| formula | space group | system | method | remark | result |
|---|---|---|---|---|---|
| clean W(110) | - | surface W atom (bonded to 10 W, and to Cl of the adsorbate; level with the adsorbate-free surface's top heavy atom; one of 2 alike) beside reacted ClF3 (split into Cl (on W) and 3 × F (on W)), coverage 0.88 per nm² | PBEsol ΔSCF on r2SCAN+rVV10 geometries | its lab check passed, but had no case like this; other products may be lower | core-level W 4f7/2 binding energy (from the Fermi level, calibrated to one measured line) 31.22 eV; core-level W 4f7/2 binding-energy shift (relative to the substrate's own line) -0.17 eV |
| rutile cell of 8 TiO2 formula units with 2 Ti replaced with Sc and 1 O atom removed | - | lowest arrangement found, (101) film clamped to the lattice of RuO2, space group P1, the ideal rutile cell's axes | LDA | the same calculation in PBEsol on the r2SCAN+rVV10 structure missed its lab check | optical permittivity along a 6.06; optical permittivity along b 5.86; optical permittivity along c 6.56 |
| the gas-phase dissociative ionization e⁻ + Ni(CO)(CNMe) → Ni(CO) + CNMe⁺ + 2 e⁻ | - | CNMe: methyl isocyanide | r2SCAN-D4//ωB97X-D3(BJ) | not checked against measurements | thermochemical threshold energy at 0 K 13.41 eV |
| adsorbed Ag cluster of size n = 5 on Mo(110) | - | unreacted with the surface | r2SCAN+rVV10 | this method missed its lab check | energy of the heaped or upright form less the flat-lying form 0.97 eV |
| CH2⁺ + CH⁻ channel in the electron-impact ion-pair dissociation of gas-phase C2H3 | - | parent molecule: vinyl radical | CCSD(T)//ωB97X-D3(BJ) | not checked against measurements | thermochemical threshold energy at 0 K 16.13 eV |
| F-terminated β-Ga2O3(010) (11.6 F/nm²) | - | reaction Ga* + 3 F* + SiBr4(g) → Ga vacancy + GaF2Br(g) + SiFBr3(g) at a top Ga atom (originally bonded to 3 F and 2 O), 1.37 nm² cell | HSE06-D3(BJ)//r2SCAN+rVV10 | r2SCAN+rVV10 missed its lab check on which materials etch; the surface is metastable, as it has a lower form | overall reaction energy per atom removed 3.31 eV |
| gas-phase dissociative electron attachment e⁻ + B(tBu)Cl2 → BCl2⁻ + tBu | - | - | B2GP-PLYP-D3(BJ)//ωB97X-D3(BJ) | not checked against measurements | thermochemical threshold energy at 0 K 2.84 eV |
| Mo(C6H6)2 on the (0001) face of β-Si3N4 with surface densities of 6.0 nm⁻² F and 6.0 nm⁻² NH | - | coverage 0.67 per nm², intact | r2SCAN+rVV10 | - | deformation energy of the surface 0.01 eV; deformation energy of the adsorbate 0.01 eV; interaction energy of the deformed adsorbate and surface -0.57 eV; nonlocal dispersion term of the adsorption energy -0.45 eV |
| gaseous Fe(PF3)2 | - | name: bis(trifluorophosphine)iron | PBE0-D3(BJ)//ωB97X-D3(BJ) | not checked against measurements | vertical ionization energy 7.44 eV; adiabatic ionization energy 6.17 eV; vertical electron affinity 1.37 eV; adiabatic electron affinity 1.64 eV; anion vertical detachment energy 1.88 eV |
| InGaZnO4 in the amorphous phase | - | O atom (neighbours Zn at 1.92 Å (which has 4 O), In at 2.08 Å (5 O), In at 2.08 Å (5 O); 3.91 Å from the defect) at an O vacancy (charge 0; the missing O was bonded to 2 In and 2 Zn; nearest metals In at 1.4 Å, Zn at 1.8 Å, In at 2.4 Å, Zn at 2.8 Å and In at 3.8 Å), 1 eV broadening, energy scale calibrated to ZnO's measured peak | r2SCAN with half a core hole | such values missed their lab check; a learned potential made the glass | onset of the O K-edge absorption (where the cross-section reaches 0.25 Mb) 531.22 eV; centroid of the O K-edge absorption (over 528 to 548 eV) 538.46 eV; peak energy of the O K-edge absorption (1st of 5 peaks) 533.0 eV; peak energy of the O K-edge absorption (2nd of 5 peaks) 534.7 eV; peak energy of the O K-edge absorption (3rd of 5 peaks) 536.8 eV; peak energy of the O K-edge absorption (4th of 5 peaks) 540.4 eV |
| oxidation by aqueous H2O2 of the Si–Si bond in silicon modeled as a SiHF2–SiH3 cluster | - | 3 further explicit waters, etchant at 1 mol/L, multistep oxidation | LC-ωPBE-D3(BJ)/SMD//B3LYP-D4 | this method missed its lab check; the change with temperature is unreliable | log10 of the Eyring rate per bond in s⁻¹ (80 °C, 1 mol/L of etchant) 0.1 |
| the reactant complex of the gas-phase ligand exchange RhCl(CO)2 + BH3 → RhH(CO)2 + BH2Cl | - | singlet | PW6B95-D3(BJ)//ωB97X-D3(BJ) | not checked against measurements | enthalpy at 298 K relative to the separated reactants -92.3 kJ/mol |
| zinc blende Ge0.5Si0.5 | - | beryllium substituting for silicon | HSE | may be too deep | transition level above valence band (-1/-2) 0.44 eV; transition level below conduction band (-1/-2) 0.66 eV |
| regular As-As bond near the Al2O3/As-terminated In0.5Ga0.5As(001) interface | - | 1.2 Å into the In0.5Ga0.5As from interface 1, the upper As-terminated (001) face of In0.5Ga0.5As against Al2O3, at a site bonded to 1 As + 1 Ga + 1 In | HISS | one site in one model; the same calculation in HSE06 missed its lab check | transition level above valence band of In0.5Ga0.5As (+1/0) 0.07 eV |
| an intermediate of the gas-phase ligand exchange ScCp2Cl + BH3 → ScHCp2 + BH2Cl | - | singlet, with both the old and the new bonds | ωB97X-D3(BJ) | - | Sc-Cl distance (bond that the reaction breaks) 2.50 Å; Sc-Cl Mayer bond order (bond that the reaction breaks) 0.60; B-H distance (bond that the reaction breaks) 1.25 Å; B-H Mayer bond order (bond that the reaction breaks) 0.66; Sc-H distance (bond that the reaction forms) 2.00 Å; Sc-H Mayer bond order (bond that the reaction forms) 0.31 |
| the reaction N2O* → NO* + N* on Ru(0001) precovered with 1.9 (EtCp) per nm² | - | 1.59 nm² cell | RPBE//rev-vdW-DF2 | - | activation barrier from the adsorbed reactant 0.13 eV; reverse activation barrier from the separately adsorbed products 2.74 eV; energy of the transition state relative to the gas-phase reactant 0.04 eV |
| gaseous NbCl4(NHMe) | - | name: tetrachloro(methylamido)niobium | ωB97M-V//ωB97X-D3(BJ) | not checked against measurements | vertical ionization energy 10.06 eV; vertical electron affinity 2.59 eV; adiabatic electron affinity 2.99 eV; anion vertical detachment energy 3.24 eV |
| the gas-phase dissociative ionization e⁻ + CHBrI → CHBr⁺ + I + 2 e⁻ | - | - | CCSD(T)//ωB97X-D3(BJ) | not checked against measurements | thermochemical threshold energy at 0 K 11.30 eV |
| H3O⁺-mediated Hf–O bond hydrolysis in Hf(OH)2F–OHf(OH)3 (HfO2 cluster model) in aqueous solution | - | 3 further explicit waters, etchant at 1 mol/L, hydrolysis | r2SCAN-D4/SMD//B3LYP-D4 | this method missed its lab check; includes the metal's uptake of water; the metal may hold too few waters; forms with a further bridge, which can be much lower, were left out | Gibbs energy of the reactant complex relative to the separated reactants (25 °C) -130.2 kJ/mol; Gibbs energy of the transition state relative to the separated reactants (Hf-O breaks, 25 °C) -71.6 kJ/mol; Gibbs energy of the product complex relative to the separated reactants (25 °C) -90.8 kJ/mol |
| Al1 Pd1 | P213, no. 198 | interstitial oxygen | RPBE | not checked against measurements | formation energy relative to that of O's most stable site (extreme Pd-rich limit, where a native defect costs no energy) 0.00 eV; formation energy relative to that of O's most stable site (extreme Al-rich limit, where a native defect costs no energy) 0.87 eV; formation energy relative to that of O's most stable site (chemical potentials midway between their two extremes) 0.14 eV |
| amorphous In-Zn oxide (In:Zn = 1:2) | - | In atom (bonded to 5 O; 3.92 Å from the defect) at an O vacancy (charge 0; the missing O was bonded to 1 In and 3 Zn; nearest metals In at 1.9 Å, Zn at 2.0 Å, Zn at 2.5 Å, Zn at 2.6 Å and Zn at 3.3 Å) | LAK on r2SCAN geometries | such values missed their lab check, which had only other elements; a learned potential made the glass; the structure isn't a minimum in HSE06; includes a lasting rearrangement of the glass; the sign means little, as η is near 1 | quadrupole coupling C_Q of ¹¹⁵In 168 MHz |
| 4H-silicon carbide | P63mc, no. 186 | complex formed by a vacancy on the silicon sublattice and oxygen substituting for carbon, on the hexagonal site of C and the quasi-cubic site of Si, net spin 1 μB at charge +1 and 2 μB at charge 0 | DD-r2SCAN | may be a broken-symmetry spin state | transition level above valence band (+1/0) 1.24 eV; transition level below conduction band (+1/0) 2.26 eV |
| amorphous In-Ga-Zn-O (In:Ga:Zn = 2:1:3) | - | O atom (neighbours Zn at 1.98 Å (which has 3 O), In at 2.09 Å (5 O), In at 2.16 Å (6 O), In at 2.23 Å (4 O); 2.53 Å from the defect) at an O vacancy holding one H (charge 0; as H on metal; the missing O was bonded to 2 In and 2 Zn; nearest metals Zn at 1.9 Å, In at 2.0 Å, Zn at 2.0 Å, In at 2.5 Å and In at 3.5 Å) | LAK on r2SCAN geometries | a learned potential made the glass; it may ionize in a larger cell; this form is never the stable one in HSE06 | net s spin on the atom (in its PAW sphere) 0.005 electrons; net p spin on the atom (in its PAW sphere) 0.044 electrons |
| OH-terminated α-cristobalite SiO2(101) with 4.9 single Si-OH groups per nm² | - | band of the antisymmetric C-H stretch of CH3 bonded to Si (4 modes per cell) at the reacting site after the step O-H* + SiMe2(NMe2)2 → O-SiMe2(NMe2)* + HNMe2, 1.6 nm² cell | r2SCAN+rVV10 | the product may have lower forms | mean length of the stretching bonds 1.094 Å; Cartesian force constant between the bond's two atoms (along the bond) 30.1 eV/Å² |
| LiF(s) | Fm-3m | etch reaction LiF(s) + CO(g) → LiF(CO)(g) | ωB97M-V//r2SCAN+rVV10 | only r2SCAN+rVV10 has a lab check's verdict | overall reaction energy per atom removed 2.66 eV |
| pair of neutral H and Mo atoms in vacuum | - | lowest electronic state found | scalar-relativistic r2SCAN | - | highest occupied orbital energy (0.6 Å apart) -4.29 eV; highest occupied orbital energy (0.7 Å apart) -4.27 eV; highest occupied orbital energy (0.8 Å apart) -4.31 eV; highest occupied orbital energy (0.9 Å apart) -4.38 eV; highest occupied orbital energy (1 Å apart) -4.46 eV; highest occupied orbital energy (1.1 Å apart) -4.56 eV |
| the reaction CF3C(O)2CHC(O)CF(O)O* → CF3C(O)2CHCO* + OCFO* on Cu(111) | - | - | harmonic transition-state theory on RPBE//rev-vdW-DF2 | - | log10 of the forward rate constant in s⁻¹ (200 °C) 10.2; log10 of the forward rate constant in s⁻¹ (300 °C) 10.8; log10 of the forward rate constant in s⁻¹ (400 °C) 11.3; log10 of the backward rate constant in s⁻¹ (300 °C, per site at unit coverages) -8.3 |
| zinc-blende ZnSe | F-43m | interstitial W | HSE | a lower state may be missing; this method missed its lab check on levels | emission width at 300 K (hole capture at charge +1) 0.30 eV |
| gas-phase reaction CoCl3 → CoCl2 + Cl | - | - | a collision-limit estimate on r2SCAN-D4//PBE0-D3(BJ) | not checked against measurements | log10 of an upper bound on the high-pressure rate constant in s⁻¹ (200 °C) -11.2; log10 of an upper bound on the high-pressure rate constant in s⁻¹ (300 °C) -6.5; log10 of an upper bound on the high-pressure rate constant in s⁻¹ (400 °C) -3.2 |
| polar o-ZrO2 with 6.25% of the cations replaced by Ba and 3.12% of the O sites left vacant as compensation | - | (001) film at +2% biaxial strain, one quasi-random Zr30Ba2O62 cell | r2SCAN+rVV10 | - | density 5.842 g/cm³; effective polar phonon frequency 265 cm-1 |
| bare Mo(110) versus amorphous SiO2 with 4.1 OH per nm² | - | initial uptake of MoCl5 after the inhibitor 1,3-dimethylimidazol-2-ylidene (100 Pa; a full layer wherever it stays), precursor at 10 Pa | transition-state theory on r2SCAN+rVV10 (no better than guessing on published processes) | this method missed its lab check on sticking probabilities; first steps on ideal surfaces, not a film's selectivity; one patch of a glass that a learned potential made; the slab has a lower form; this approach missed its lab check on selectivity; uptake on Mo(110) may be too high; uptake on SiO2 may be too low | log10 of the uptake rate on Mo(110) over that on SiO2 (250 °C) 0.0; log10 of the uptake rate on Mo(110) over that on SiO2 (400 °C) 1.8; log10 of the uptake rate on Mo(110) over that on SiO2 (550 °C) 2.2 |
| O vacancy near the interface of monoclinic HfO2 with its (001) face on amorphous SiO2 | - | 3.5 Å into the amorphous SiO2 from interface 2, at a site bonded to 2 Si | HSE | one site in one model; a metastable level; this method missed its lab check | transition level above valence band of monoclinic HfO2 (+1/0) 1.09 eV; transition level below conduction band of monoclinic HfO2 (+1/0) 4.59 eV; transition level above valence band of amorphous SiO2 (+1/0) 1.70 eV; transition level below conduction band of amorphous SiO2 (+1/0) 5.78 eV |